Simulation summary

| formula | space group | case | functional | result |
|---|---|---|---|---|
| Cr4 Mn1 Ti3 | Im-3m | - | optB88-vdW | DOS near E_F (about ±0.4 eV) 1.366 states/eV per atom |
| Al1 Au5 Cu4 | P4/mmm | Hg atom occupying an Au lattice site (Hg_Au) (next to 2 Au and 8 Cu), sublattice concentration 1/20 | PBEsol | DOS near E_F (about ±0.4 eV) 0.292 states/eV per atom |
| BaAu3Ge | C2/m | Zn substituting for Au (4-fold site), 1 in 18 | HISS | DOS near E_F (about ±0.4 eV) 0.343 states/eV per atom |
| Fe1 Mn1 Si2 | P21 | neutral H at an interstitial site (H_i), 32 atoms/cell | r2SCAN | DOS near E_F (about ±0.4 eV) 0.506 states/eV per atom; spin polarisation in the vicinity of the Fermi level -54.93 %; total spin magnetic moment of the cell 24 μB; highest spin moment of any atom 2.079 μB |